DFT results

| Formula | Symmetry | System | Theory | Remark | Result |
|---|---|---|---|---|---|
| Mn2Co2N | Cmmm, No. 65 | O on the N site (O_N), 1 in 5 | HSE03 | - | net spin magnetic moment per cell 49.74 μB; largest on-site spin moment 3.068 μB |
| Heusler TiCo2Sn | Fm-3m | (110) surface, 6.5 Å film | DFT (PBE) | - | E_surf 1.63 J m⁻² |
| ordered W0.5Mo0.5S2 | C2/m, No. 12 | freestanding sheet, 1 layer | PBE+D3(BJ) | - | average nearest-neighbour interatomic distance 2.405 Å; thickness excluding van der Waals radii 3.143 Å; a-axis lattice constant 3.156 Å; cell parameter along the b axis 5.468 Å |
| ordered Sc0.6In0.4N (100) | C2/m, No. 12 | 9.2 Å film | WC | - | E_vac − EF 4.96 eV |
| GeSi5 | Imm2, No. 44 | - | DFT (PBEsol) | - | cell volume per atom 20.4 Å³/atom |
| Pb6S5Se | C2/m | (010) surface, 6.3 Å film | RPBE | doubtful: it includes the strain energy of another functional's geometry | E_surf 0.41 J m⁻² |
| TiSi | Cmmm | neutral Ti vacancy, under +0.8% of biaxial strain in the (010) plane, 32-atom cell | DFT (PBEsol) | - | average outward displacement of the defect's nearest neighbors -0.062 Å; maximum atomic displacement in the host lattice 0.155 Å |
| CdCoF4 (010) | Cmmm, No. 65 | 3.5 Å film | DFT (PBEsol) | - | magnetization M 0.50 Bohr magnetons per atom |
| MnZn | Pm-3m, No. 221 | neutral vacancy on the Mn sublattice (V_Mn), 32-atom cell, Zn-rich | MACE-MPA-0 (machine-learned potential) | - | defect formation energy 0.59 eV |
| LiMnVO4 | Cmcm | N substituting for O (4-fold site), 6.25% N | PBE+U | not the ground state | net spin magnetic moment per cell 19 μB; largest on-site spin moment 4.585 μB |
| AlBNP | P-6m2, No. 187 | O on the N site (O_N), 1 in 12 | DFT (LDA) | doubtful: it includes the strain energy of another functional's geometry | substitution energy E_sub -3.41 eV |
| TaNbO5 (010) | Cm, No. 8 | 7.7 Å film | DFT (r2SCAN) | doubtful: it includes the strain energy of another functional's geometry | E_surf 0.78 J m⁻² |
| W3SeS5 | - | freestanding sheet | SCAN | doubtful: the cell and its end members may not have kept one structure | enthalpy of mixing from the two-dimensional end members WS2 and WSe2 of the same structure type 0.162 meV atom⁻¹ |
| β-CdH2O2 | - | freestanding sheet, 1 layer | HSE06@PBE | - | calculated smallest direct gap 3.894 eV |
| tetragonal LaOCl (100) | P4/nmm, No. 129 | 12.4 Å film | DFT (r2SCAN) | - | calculated smallest direct gap 4.758 eV |
| WMoS2Se2 | Cm, No. 8 | freestanding sheet, 3 layers | r²SCAN+D3(BJ) | - | cleaving energy 0.52 J m⁻² |